Formula; Symmetry; Theory; Remark; Mixing enthalpy with respect to C2/m InScO3 and C2/m InAlO3 [meV/atom]
In2ScAlO6; Cm; MACE-MPA-0 (machine-learned potential); doubtful: the cell and its end members may not have kept one structure; 31.66